{"formula": "BaYCuTeSe₂", "sg": "Cmcm, orthorhombic", "xc": "HSE06 with spin–orbit coupling", "electrical conductivity per relaxation time σ/τ of the undoped material at 600 K [×10¹⁸ per Ω m s]": 9.8e-06, "electrical conductivity per relaxation time σ/τ of the undoped material at 900 K [×10¹⁸ per Ω m s]": 0.0013}
{"formula": "Lu₃IrO₇", "sg": "P2₁/m, monoclinic", "xc": "DFT (r2SCAN)", "energy above the hull (EAH) [meV per atom]": 33, "cohesive energy per atom [eV/atom]": 6.52, "ρ_calc [g cm⁻³]": 10.25, "formation energy with SOC [eV/atom]": -2.895, "cohesion energy calculated with SO coupling [eV/atom]": 6.42}